Simulation summary

* CsTl4Bi2 in Pnnm, (100) surface: r2SCAN (remark: on (100), next to Bi, Cs and Tl) ΔE‡_diss from H$_2$(g) (r²SCAN) 1.168 eV, H$_2$ dissociation TS energy (r2SCAN) 1.17 eV
* LaY in P63/mmc: r2SCAN modulus of rigidity (G) 22 GPa, Young's modulus (Y) 51 GPa
* Sn$_7$Ti$_3$O$_{20}$ in Cmmm: r2SCAN bulk modulus B$_0$ 213 GPa
* orthorhombic TaNaO$_3$ in Pnma, (001)-oriented surface: r2SCAN E$_{surf}$ 1.32 J/m^2
* pyrochlore Ru$_2$Lu$_2$O$_7$, interstitial Na atom ($\mathrm{Na_{i}}$): r²SCAN+U binding energy E$_b$ of one inserted Na atom -0.93 eV, voltage for inserting one sodium atom -0.93 V, relaxation volume of one Na interstitial 11.5 Å³, net spin moment change of the simulation cell after inserting one sodium atom 1 Bohr magnetons
* ErCu2Ge2 in I4/mmm, (104) surface: r2SCAN E$_{surf}$ 1.17 J/m^2
* Sc$_2$SbS in Pnma, (111)-oriented surface: r2SCAN work function φ 2.94 eV
* YBiS3 in P21/m: r²SCAN+rVV10 atomic volume 26.9 Å3/atom
* Be$_2$Ni in Fddd: r2SCAN atomic volume 8.5 Å3/atom
* Cu$_5$Y$_{18}$KSi$_6$S$_{42}$ in R3: r²SCANh ΔH$_f$ -1.79 eV atom⁻¹
* Co4Ni3 in P63/m: PBEsol atomic volume 10.4 Å3/atom
* CdAg$_2$SiTe$_2$Se$_2$ in C2: r2SCAN atomic volume 28.7 Å3/atom